Computed values

Within optB88-vdW//rev-vdW-DF2, an adsorbed CH₃CH(CH₂)CH₃ layer on ZrAl₃(110) (D0₂₃ structure, Al-terminated) (lateral cell area: 1.47 nm²) (remark: not checked against measurements) is found to have an average formation energy per adsorbate at a coverage of 4.8 nm⁻², relative to gas-phase CH₄ and H₂ of 2.08 eV and an average formation energy per adsorbate at a coverage of 5.4 nm⁻², relative to gas-phase CH₄ and H₂ of 2.35 eV. the dissociation of adsorbed SiClI₃ into adsorbed SiI₃ and Cl on Ni/Si-terminated NiSi(010) (b < a < c setting) was studied in harmonic transition-state theory on rev-vdW-DF2 (remark: this method missed its lab check on barriers; an adsorbate has partly split; it probably has a faster way to split; only an estimate, as no saddle converged; a reactant or product has no intact minimum), where its log10 of the backward rate constant in site⁻¹ s⁻¹ at 300 °C and unit coverages equals 3.1. An O atom (bonded to N of the surface) of reacted O3 (split into O (on N) and O2 (on Si)) on non-crystalline Si₃N₄ with 4.3 F and 4.3 NH terminations per nm² (adsorbate coverage of 0.86 per nm²) was studied in r2SCAN ΔSCF on r2SCAN+rVV10 geometries (remark: its lab check passed, but had no case like this; one small patch, and a learned potential made the glass; the surface is metastable, as it has a lower form; other products may be lower; less sure, as electrons probably drifted into a level that the hole pulls down), where its O 1s BE (vs. E_vac of the adsorbate-free surface, one-point calibration to experiment) equals 537.65 eV. Within DFT (r2SCAN), a Zn atom (bonded to 4 O; 3.33 Å from the defect) at an O vacancy holding one H (charge +1; as H on metal; the missing O was bonded to 1 In, 1 Ga and 1 Zn; nearest metals Ga at 1.7 Å, In at 2.3 Å, Zn at 2.4 Å, In at 3.3 Å and Zn at 3.3 Å) in amorphous In-Ga-Zn-O (In:Ga:Zn = 2:1:2) (remark: such values missed their lab check; a learned potential made the glass; the sign means little, as η is near 1) is found to have a ⁶⁷Zn quadrupole coupling constant (C_Q) of 10.6 MHz and an electric field gradient asymmetry parameter of 0.96. the aqueous cleavage of the Sc-O bond of ScF2(H2O)-OSc(OH)2(H2O) (a cluster model of Sc2O3) by HF2⁻ (3 further explicit waters, etchant at 1 mol/L, a path on which the metal first binds the new group) was studied in ωB97M-V/SMD//B3LYP-D4 (remark: this method missed its lab check; includes the metal's uptake of water; the metal may hold too few waters; forms with a further bridge, which can be much lower, were left out), where its relative Gibbs energy of IM3 (bond unbroken, new non-aqua ligand on the metal center, separated reactants = 0, 25 °C) equals -121.2 kJ mol⁻¹, its free energy of the Sc–O bond-breaking transition state TS4 relative to the isolated reactants at 25 °C equals -109.8 kJ mol⁻¹ and its product-complex free energy at 25 °C, referenced to the free reactants equals -137.8 kJ mol⁻¹. Within ωB97M-V/C-PCM//B3LYP-D4, the aqueous cleavage of the Ge-O bond of Ge(OH)3-OSiH3 (a cluster model of SiGe's oxide) by water (2 further explicit waters, in pure water, associative path) (remark: this method missed its lab check) is found to have a ΔGRC relative to isolated reactants (T = 25 °C) of 13.9 kJ mol⁻¹, a Gibbs free energy of the first intermediate (adduct) relative to the separated reactants at 25 °C of 26.7 kJ mol⁻¹, a free energy of intermediate 2 (an adduct) with respect to the isolated reactants at 25 °C of 64.1 kJ mol⁻¹, a ΔG(TS3, 2 H transfers) vs. separated reactants at 25 °C of 69.5 kJ mol⁻¹, a Gibbs free energy of the third intermediate (adduct) relative to the separated reactants at 25 °C of 41.5 kJ mol⁻¹ and a product-complex free energy at 25 °C, referenced to the free reactants of 26.5 kJ mol⁻¹. The C–Sn complex (C_O–Sn_Hf) in monoclinic HfO₂ (at the O site with 3 Hf neighbors (average distance 2.08 Å), spin moment 1 μB in the +1 charge state and 2 μB in the 0 charge state) was studied in DD-r2SCAN (remark: one charge is never the lowest (negative U); the spin is unsure; the host also self-traps holes; such values missed their lab check), where its vertical emission energy for radiative hole capture at charge state 0 equals 0.98 eV. a single Bi adatom at a B step (with a triangular microfacet) of Ag(111) was studied in r2SCAN+rVV10 (remark: this method missed its lab check on barriers), where its activation energy for adatom hopping on the upper terrace equals 0.029 eV, its migration barrier along the step bottom, by hopping equals 0.386 eV, its step-edge crossing barrier for a downward hop, referenced to the adatom at the upper edge equals 0.647 eV, its ΔEES for the hopping mechanism, ETS(descent) − ETS(terrace) equals 0.617 eV, its energy barrier for an adatom at the upper step edge to descend by exchange with a step-edge atom equals 0.007 eV and its Ehrlich–Schwoebel barrier for exchange (step-descent saddle energy minus terrace saddle energy) equals -0.023 eV. rocksalt MgO with 4 Mg replaced by Be in a supercell of 16 formula units (one SQS, (111) film clamped to the NbN lattice, space group P1, pseudocubic axes a ≤ b ≤ c) was studied in r2SCAN+rVV10 (remark: not checked against measurements; the rock-salt cell is probably only metastable; the rock-salt cell is far from its ideal form; for one orientation of the dopants; the film keeps a shear from its dopants' order), where its unit cell parameter a equals 4.236 Å, its cell parameter along the b axis equals 4.252 Å and its cell parameter along the c axis equals 4.513 Å. an O vacancy with added H near the interface of amorphous HfO2 on amorphous SiO2 (2.0 Å into the amorphous HfO2 from interface 1) was studied in hybrid DFT (HSE06) (remark: one site in one model; a nearby site is lower; a lower state of another sort isn't counted; not checked against measurements), where its E_bind of H (isolated-atom reference, positive = stable against loss of the atom), same charge +1 with and without the atom equals 3.79 eV. Within DFT (r2SCAN), ZnO (wurtzite), Sn content 4.17% of cation sites, compensating cation vacancies 4.17% of cation sites (zero pressure, single Zn₄₄Sn₂O₄₈ SQS realization, uniform (no nucleation or domain walls) switching through the layered hexagonal structure) (remark: not checked against measurements) is found to have a ferroelectric switching barrier of 67.0 meV per formula unit, an energy of the switched state relative to the initial state, with the dopant sites unchanged of 2.6 meV per formula unit and a spontaneous polarisation along c, taken as half the switched charge of 73.7 μC/cm2. Bi adatom at a close-packed Ir(100) step was studied in transition-state theory on RPBE with r2SCAN+rVV10's prefactor (remark: the same calculation in r2SCAN+rVV10 missed its lab check on barriers), where its per-path rate constant for hopping along the foot of the step at 25 °C equals 17000 s⁻¹, its per-path rate constant for hopping along the foot of the step at 100 °C equals 710000 s⁻¹, its per-path rate constant for hopping along the foot of the step at 250 °C equals 5.1e+07 s⁻¹ and its per-path rate constant for hopping along the foot of the step at 400 °C equals 5.4e+08 s⁻¹. A (011̄2)-oriented surface of TaN (P6̄m2) (WC-type structure, 16.3 Å slab, cut between atomic planes 0.42 Å apart, with N outermost on one side and Ta on the other, reconstructed in a cell of 2.94 × 11.69 Å, on the side cut with N outermost, for the outermost N atom) was studied in DFT (r2SCAN) (remark: r2SCAN probably overstates the clean faces' magnetism), where its q_Bader equals -1.41 e, its shortest N-Ta interatomic distance equals 1.922 Å and its local magnetic moment equals 0.00 μ_B. Within DFT (r2SCAN), Na interstitial in a-Sc₂O₃ (midgap Fermi level) (remark: not checked against measurements; a learned potential made the glass) is found to have an equilibrium charge state of 1 e. Within DFT (r2SCAN), Ga-P co-doped m-Hf₀.₅Zr₀.₅O₂ (P21/c), 3.12 cat% Ga and 3.12 cat% P (zero stress, one Hf₁₅Zr₁₅GaPO₆₄ special quasirandom structure (SQS)) (remark: not checked against measurements) is found to have an E − E_Pca2_1 of -59.2 meV per formula unit. Within HSE06 on r2SCAN+rVV10 geometries, Pca21-phase ZrO₂ with scandium on 6.25% of its cation sites, 1.56% of its O sites vacant to compensate and a further 3.12% vacant without compensation (zero pressure, single Zr₃₀Sc₂O₆₁ SQS realization, uniform (no nucleation or domain walls) switching through the tetragonal phase) is found to have a calculated band gap (at the transition state) of 1.99 eV. the reaction Rh(acac)(cod)(g) → Rh(s) + 11/2 C2H2(g) + 2 CO(g) + 4 H2(g) (acac: acetylacetonate, cod: 1,5-cyclooctadiene) was studied in ωB97M-V with measured sublimation enthalpies (remark: this method missed its lab check), where its ΔH(298 K) of reaction equals 13.88 eV. Within ωB97M-V/SMD//B3LYP-D4, the oxidative reaction of H₂SO₅ with the Si–H bond of Si(GeH₃)₃–H (a molecular model of SiGe) in aqueous medium (extra explicit H2O: 3, etchant: 1 M and preassociated, oxidation: single-step) (remark: this method missed its lab check) is found to have a ΔGRC relative to isolated reactants (T = 25 °C) of 28.7 kJ mol⁻¹ and a product-complex free energy at 25 °C, referenced to the free reactants of -398.1 kJ mol⁻¹. Within DFT (r2SCAN), a Mo-for-Ga substitution (Mo_Ga) in GaP (spin state with total moment 1 μB for defect charge 0 and 0 μB for defect charge -1) (remark: such energies were too low in their lab check) is found to have a vertical emission energy for radiative capture of an electron by the defect in charge state 0 of 0.62 eV, a vertical photoionisation energy for electron release from charge state -1 of 0.78 eV, a vertical emission energy for radiative hole capture at charge state -1 of 1.06 eV and an E_abs for hole photoemission to the valence band from q = 0 (vertical) of 1.22 eV. The Be–Mn complex (Be_Ga–Mn_Ga) in GaN (charge -1, spin 2, about Cs symmetry, nucleus: N with 1 Be at 1.83 Å, 1 Mn at 1.92 Å and 2 Ga at 1.97 Å, 1.92 Å from the atom with the most spin) was studied in DD-PBE0 on HSE06 geometries, where its isotropic hyperfine parameter A_iso of ¹⁴N equals -2.83 MHz, its ¹⁴N anisotropic hyperfine constant b (A∥ = a + 2b) equals -1.99 MHz and its local spin population from Voronoi analysis equals -0.077 electrons. Within RPBE+D4, Cu diffusion along the coincidence interface of Ru(0001) with two sheets of graphene (13 surface cells on 16 of graphene, rotated 13.9°, with graphene strained by -1% and -1%) (remark: the same calculation in r2SCAN missed its lab check; an idealized interface; its electronic state is unsure; its dispersion energy is unsure) is found to have a vacancy-mediated migration barrier of substitutional Cu on Ru sites along [21̄1̄0], as an Cu–vacancy pair of 1.71 eV and a vacancy-mediated migration barrier of substitutional Cu on Ru sites along [011̄0], as an Cu–vacancy pair of 1.71 eV. An O atom (bonded to 2 Ga and 2 Zn; 3.11 Å from the defect) at interstitial H (charge -1; as H on metal; nearest metals Zn at 1.6 Å, Ga at 2.2 Å, Ga at 2.6 Å, Ga at 3.0 Å and Zn at 3.1 Å) in amorphous In-Ga-Zn-O (In:Ga:Zn = 1:1:4) was studied in LAK on r2SCAN geometries (remark: such values missed their lab check; a learned potential made the glass; usually not the lowest form at this charge; includes a lasting rearrangement of the glass), where its ¹⁷O QCC (C_Q) equals -4.83 MHz. Within RPBE on rescaled rev-vdW-DF2 geometries, the MnP-type RhSi(011) slab with one H-for-Si substitution 1.4 Å from its Si-terminated surface (b < a < c setting, H off-centre in the vacancy, vacancy formation included) (remark: the same calculation in rev-vdW-DF2 missed its lab check on pure metals) is found to have a substitution energy of H for Si, H from gaseous ½ H₂, Si returned to solid Si of 2.33 eV and a ΔE_seg (this site minus the equivalent site at 4.2 Å depth) of -0.23 eV. A C atom (in C16H41N4Ta; bonded to 3 H and C; one of 9 alike) of reacted Ta(NtBu)(NEt2)3 (turned into C16H41N4Ta (with H2 from the slab, on O)) on amorphous Al₂O₃ with 7.2 OH groups/nm² (adsorbate coverage of 0.45 per nm²) was studied in r2SCAN ΔSCF on r2SCAN+rVV10 geometries (remark: not checked against measurements; one small patch, and a learned potential made the glass; the surface is metastable, as it has a lower form; other products may be lower), where its core-level C 1s binding-energy shift (relative to C bonded to 3 H and C in gaseous Ta(NtBu)(NEt2)3, a mean over 9 such atoms) equals -0.18 eV, its initial-state part of the C 1s shift (relative to C bonded to 3 H and C in gaseous Ta(NtBu)(NEt2)3, a mean over 9 such atoms) equals 0.45 eV and its final-state (screening) part of the C 1s shift (relative to C bonded to 3 H and C in gaseous Ta(NtBu)(NEt2)3, a mean over 9 such atoms) equals -0.63 eV. monoclinic (P21/c) Hf0.5Zr0.5O2 (clamped to the polar phase's (011) plane at +1% biaxial strain, in its own lowest orientation, one quasi-random Hf16Zr16O64 cell) was studied in r2SCAN+rVV10 (remark: not checked against measurements), where its total energy relative to the ferroelectric orthorhombic (Pca2_1) film equals 74.1 meV per formula unit. Within DFT (r2SCAN), an additional F atom in a-Ti₄₂Si₈N₅₀ (in one cell, at the highest saddle of the easiest endless path, with nearby atoms Ti 2.01, Ti 2.03, Ti 2.07, N 2.30, Ti 2.49 Å away, without zero-point energy) (remark: not checked against measurements; a most stable site has a host atom moved to another place, and a lower one may have been missed; for H in metallic glasses such barriers are mostly above the measured ones; a learned potential made the glass) is found to have a diffusion activation energy of 2.66 eV. Within r2SCAN with semicore states, a Zn atom (bonded to 4 O at 1.89 to 2.00 Å) in amorphous In-Ga-Zn-O (In:Ga:Zn = 1:2:1) (defect-free, melt-quenched sample 7) (remark: such values missed their lab check; a learned potential made the glass) is found to have a ⁶⁷Zn quadrupole coupling constant (C_Q) of 40.2 MHz. B on Si's site next to P on Si's site in Si2N2O (Cmc21) (charge +1, spin 1/2, about C1 symmetry, nucleus: Si with 1 O at 1.60 Å and 3 N at 1.70 to 1.81 Å, 1.81 Å from the atom with the most spin) was studied in hybrid DFT (HSE06) (remark: not fully relaxed; the isotropic part lacks core polarization), where its ²⁹Si Fermi contact term equals 27.5 MHz and its anisotropic part b of the silicon-29 hyperfine interaction (where A∥ = a + 2b) equals 0.34 MHz. The recoil ejection of S from the surface of S/Mo(110) at a coverage of 10.7 atoms/nm² (PKA: outermost S with 3 S–Mo bonds to the surface, direction: outward normal, cell: 0.84 nm², temperature: 0 K) was studied in DFT (r2SCAN), where its mean S-Mo bond length between it and the substrate before the kick equals 2.38 Å, its Bader charge on the kicked S atom before the kick equals -0.55 e and its mean Bader charge on the bonded Mo neighbors before the kick equals 0.53 e. Within RPBE//r2SCAN+rVV10, the etch step (*Ge)(*Si)(*SiH)GeH + H2O(g) → (*Si)(*SiH)GeH(OH) + *GeH (H2O breaking the Ge-Ge back bond) on (100) surface of Si₀.₅Ge₀.₅ in the 2×1 reconstruction with one H at each end of every dimer (at the reacting Ge, whose initial neighbours H, Si, Si and Ge sit at 1.54, 2.40, 2.46 and 2.44 Å, with cleavage of the 2.44 Å bond, lateral cell area 1.22 nm²) (remark: r2SCAN+rVV10 missed its lab check on barriers; one random arrangement of the alloy) is found to have an E(TS) − E(adsorbed reactants) of 1.81 eV, a transition-state energy relative to the separated reactants of 1.88 eV, a reverse barrier of 0.68 eV and an overall activation barrier ΔE‡ (largest uphill difference between any state and a subsequent one) of 1.88 eV. An O atom (in C2H7O3Si; bonded to O and Si) of the adsorbed product of the step O-SiHMe2* + O3 → O-SiMe2(OOOH)* (earlier: SiH2Me2 binds at O-H and loses H as H2) on α-cristobalite SiO₂(101) surface with 4.9 single silanol groups per nm² (adsorbate coverage of 0.61 per nm²) was studied in r2SCAN ΔSCF on r2SCAN+rVV10 geometries (remark: not checked against measurements; the product may have lower forms), where its O 1s binding energy shift relative to O bonded to O in gas-phase O₃ equals -3.30 eV, its O 1s XPS shift, initial-state part (ref. O bonded to O in O₃ gas) equals -1.75 eV and its final-state contribution to the O 1s core-level shift relative to O bonded to O in gas-phase O₃ equals -1.55 eV. Within hybrid DFT (HSE06), the Al–vacancy complex (Al_Mg–V_Mg) in MgO (charge 0, spin 1/2, about Cs symmetry, nucleus: Mg with 6 O at 2.04 to 2.14 Å, 2.14 Å from the atom with the most spin, mean of 2 alike) (remark: HSE06, which gave the structure, may spread the hole too far; its structure isn't quite that of the measured centre; the isotropic part lacks core polarization) is found to have a ²⁵Mg Fermi contact term a_iso of 2.03 MHz and an axial component b of the ²⁵Mg hyperfine tensor (A∥ = A_iso + 2b) of -0.23 MHz.